Computed values

Formula & System & Functional & Remark & log10 of the bimolecular rate constant in cm³/(molecule·s) at 100 °C (high-pressure limit) & log10 of the bimolecular rate constant in cm³/(molecule·s) at 200 °C (high-pressure limit) & log10 of the bimolecular rate constant in cm³/(molecule·s) at 300 °C (high-pressure limit) & log10 of the bimolecular rate constant in cm³/(molecule·s) at 400 °C (high-pressure limit) \\
\hline
homogeneous gas-phase silylation step SiH3N(CH3)2 + SiH4 → Si2H6 + HN(CH3)2 & - & transition-state theory with Eckart tunneling on PBE0-D3(BJ)//ωB97X-D3(BJ) & not checked against measurements & -34.4 & -29.8 & -26.7 & -24.6 \\
gas-phase protolysis Ir(MeCp)(cod) + HI → Ir(cod)I + MeCpH & MeCpH: 1-methylcyclopentadiene, cod: 1,5-cyclooctadiene & transition-state theory with Eckart tunneling on ωB97M-V//ωB97X-D3(BJ) & this method missed its lab check on rates & -23.7 & -21.7 & -20.4 & -19.4 \\
reaction of Al(CH3)2Cl with CH3OH to form Al(CH3O)(CH3)Cl and CH4 in the gas phase & - & transition-state theory with Eckart tunneling on ωB97M-V//ωB97X-D3(BJ) & this method missed its lab check on rates; overstated, as the saddle lies below the reactants & -12.0 & -12.5 & -12.8 & -12.9 \\
homogeneous gas-phase silylation step MoO2Cl2 + SiHCl3 → MoO2(SiCl3)Cl + HCl & - & transition-state theory with Eckart tunneling on PW6B95-D3(BJ)//ωB97X-D3(BJ) & not checked against measurements & -38.4 & -33.3 & -30.0 & -27.7 \\
reaction of TaF5 with CH3OH to form Ta(CH3O)F4 and HF in the gas phase & - & transition-state theory with Eckart tunneling on PBE0-D3(BJ)//ωB97X-D3(BJ) & the same calculation in ωB97M-V missed its lab check on rates; overstated, as the saddle lies below the reactants & -13.2 & -13.3 & -13.4 & -13.4 \\
the gas-phase reaction Hf(N(CH3)2)3Cp + HOSiH2OSiH2OH → Hf(OSiH2OSiH2OH)(N(CH3)2)3 + CpH & second reactant: a molecular model of a pair of neighbouring silanols; surface modeled: silica & transition-state theory with Eckart tunneling on r²SCAN-D4//ωB97X-D3(BJ) & not checked against measurements; a proton relay through the neighboring OH wasn't searched, and can be far lower; another of the model's groups binds in the highest saddle, which may lie too low & -17.8 & -17.7 & -17.6 & -17.5 \\
gas-phase ligand-exchange reaction MoI4 + SiH2Cl2 → MoClI3 + SiH2ClI & - & transition-state theory with Eckart tunneling on ωB97M-V//ωB97X-D3(BJ) & not checked against measurements & -26.8 & -24.2 & -22.5 & -21.2 \\
PtCl2(CO) + SiH2Cl2 → Pt(SiH2Cl)Cl3(CO) (gas phase, oxidative addition) & - & transition-state theory with Eckart tunneling on PBE0-D3(BJ)//ωB97X-D3(BJ) & the same calculation in ωB97M-V missed its lab check on rates; part of the path wasn't followed, so the barrier may be higher; overstated, as the saddle lies below the reactants; may be far slower at low pressure & -12.4 & -13.0 & -13.4 & -13.7 \\
the gas-phase addition MoOCl4 + CH3OH → Mo(CH3O)(OH)Cl4 & - & transition-state theory with Eckart tunneling on PW6B95-D3(BJ)//ωB97X-D3(BJ) (ωB97X-V for some structures) & not checked against measurements; may be far slower at low pressure & -26.5 & -24.1 & -22.4 & -21.2 \\
gas-phase reaction Si(CH3)3(N(CH3)2) + Si(OCH3)(OSiH3)3 → Si(CH3)3(OSi(OSiH3)3) + N(CH3)3 & second reactant: a molecular model of a methoxy group; surface modeled: silica & transition-state theory with Eckart tunneling on PBE0-D3(BJ)//ωB97X-D3(BJ) & not checked against measurements & -55.0 & -47.2 & -42.0 & -38.4 \\
gas-phase reaction MoOF4 + SiF(OH)(OSiH3)2 → MoO(OSiF(OSiH3)2)F3 + HF & second reactant: a molecular model of a silanol beside a fluoride; surface modeled: silica & transition-state theory with Eckart tunneling on ωB97M-V//ωB97X-D3(BJ) (ωB97X-V for some structures) & not checked against measurements & -18.3 & -17.9 & -17.6 & -17.4 \\
the gas-phase oxidative addition Rh(acac)(CO) + CH3OH → RhH(CH3O)(acac)(CO) & acac: acetylacetonate & transition-state theory with Eckart tunneling on ωB97M-V//ωB97X-D3(BJ) & this method missed its lab check on rates; may be far slower at low pressure & -17.2 & -16.7 & -16.3 & -16.0 \\